First-principles data

Compound & Symmetry & System & Theory & Result \\
\hline
Mg6Zn2Te7Se & Imm2 & -2.25% biaxial strain in the (001) plane, other dimensions held & PBEsol & hole effective mass m$_{h}$* harmonically averaged over directions 0.412 m_e; strain energy 8.141 meV per atom; direction-averaged in-plane stress σ$_{ip}$ (positive for tension) -2.494 GPa \\
ordered Sn$_{0.2}$Si$_{0.8}$C & I-4 & - & PBEsol & hole effective mass m$_{h}$* harmonically averaged over directions 0.477 m_e; G$_{H}$ 159.9 GPa; modulus of elasticity (Hill average) 379.6 GPa; elastic stiffness constant C$_{11}$ 382.3 GPa; elastic stiffness constant C$_{12}$ 93.13 GPa \\